Computed values

Formula & Case & Theory & Remark & Oxygen-17 quadrupolar coupling C_Q [MHz] \\
\hline
amorphous InGaZnO4 (cooled at 3 K/ps) & O atom (bonded to 1 In, 2 Ga and 1 Zn; 3.43 Å from the defect) at an O vacancy holding one H (charge -1; as H on metal; the missing O was bonded to 1 In, 1 Ga and 2 Zn; nearest metals Zn at 1.6 Å, Zn at 1.9 Å, Ga at 2.2 Å, In at 2.6 Å and Ga at 3.0 Å) & HSE06 on r²SCAN geometries & such values missed their lab check; a learned potential made the glass; metals trap two of the electrons, and in HSE06 such forms are almost never as stable as charge +1; the sign means little, as η is near 1 & 2.54 \\